Computed values

formula  symmetry  theory  result
La₄Sb₂AsTe  P2/m  r2SCAN+rVV10  partial DOS of La 5d states at EF per eV and La atom 0.41; partial DOS of La 4f states at EF per eV and La atom 0.062; partial DOS of Sb 5s states at EF per eV and Sb atom 0.001; partial DOS of Sb 5p states at EF per eV and Sb atom 0.073; partial DOS of As 4s states at EF per eV and As atom 0.001; partial DOS of As 4p states at EF per eV and As atom 0.061
Pb₂O₃ (lead oxide)  R3̄c  DFT-r2SCAN  basal-plane hole effective mass 2.1 m_0; mh* along c 1.1 m_0